| crystal | case | theory | remark | result |
|---|---|---|---|---|
| hydrogen loss from adsorbed CH3CH2OH (CH3CH2OH* → CH3CHOH* + H*) on the Rh(111) slab carrying 1.9 preadsorbed C5H4Me groups per nm² | 1.57 nm² surface supercell | rev-vdW-DF2 | this method missed its lab check on clean surfaces' barriers | energy barrier for the surface reaction from the adsorbed initial state 0.66 eV; E_a of the reverse step, with the products adsorbed apart as the reference 0.76 eV |
| outward hopping of atomic F at the Nb(110) facet | 1.6 F nm⁻², initial state: lowest-energy site 2.15–4.3 Å deep, final state: lowest-energy site ≤ 2.15 Å deep | rev-vdW-DF2 | not checked against measurements | energy barrier for the entire pathway, neglecting zero-point vibrational energy 0.85 eV; ZPE correction to the activation energy -0.01 eV; attempt frequency at 300 °C 4.8e+12 s⁻¹ |
| magnesium and germanium co-doped zinc blende GaN, 12.5 at.% Mg and 12.5 at.% Ge on the cation sublattice | relaxed lattice parameters and positions (zero stress), one Ga36Mg6Ge6N48 SQS, no configurational averaging | r2SCAN+rVV10 | not checked against measurements | ΔE relative to wurtzite -10.5 meV per formula unit |
| an intermediate of the gas-phase ligand exchange B(CH2CH3)(CH3)2 + Zn(C2H5)2 → B(CH2CH3)2(CH3) + Zn(C2H5)(CH3) | singlet, with both the old and the new bonds | ωB97X-D3(BJ) | - | Zn–C separation for the bond created by the reaction 2.26 Å; Zn–C Mayer BO (bond made in the reaction) 0.28 |
| bare (0001)-oriented cobalt surface | F atom (bonded to 3 Co of the surface) of adsorbed atomic F, adsorbate coverage of 1.19 per nm² | RPBE ΔSCF on r2SCAN+rVV10 geometries | its lab check passed, but had no case like this | E_B(F 1s) (E_F = 0, calibrated to one experimental line) 683.77 eV |
| silylation channel of the gas-phase MoOF4 + Si2Cl6 reaction leading to MoO(SiCl3)F3 + SiCl3F | - | r2SCAN-D4//ωB97X-D3(BJ) | not checked against measurements | enthalpic barrier at 298 K from infinitely separated reactants along the singlet reaction path 141.0 kJ/mol |
| zinc-blende GaAs | Ga–Zn complex (Ga_As–Zn_Ga), charge 0, spin 1/2, about Cs symmetry, nucleus: As with 4 Ga at 2.45 to 2.46 Å, 4.02 Å from the atom with the most spin, mean of 2 alike | PBEsol on HSE06 geometries | probably depends on the cell's size; the isotropic part lacks core polarization; in a test radical the isotropic part was over 25% off the all-electron value | isotropic part of the ⁷⁵As hyperfine interaction 24.3 MHz; b(⁷⁵As) (anisotropic hf term, A∥ = a + 2b) 20.8 MHz |
| (101)-oriented alpha-cristobalite SiO2 with 4.9 Q3 Si-OH surface sites per nm² | band of the Hf-O stretch of OH bonded to Hf (mixed with the bend of OH bonded to Hf; the 3rd highest in wavenumber of 3 such; 2 modes per cell) at the reacting site before the step Hf-O-H* + SiCl4 → Hf-O-SiCl3* + HCl (earlier: HfCl4 binds at O-H and loses Cl as HCl, then H2O replaces the grafted group's Cl with OH, releasing HCl (three times)), 1.6 nm² supercell | r2SCAN+rVV10 | - | avg. bond length (stretching bonds) 2.016 Å; bond-parallel Cartesian force constant k_∥ between the two bonded atoms 15.1 eV/Å²; assigned motion's contribution to the vibrational band 61 % |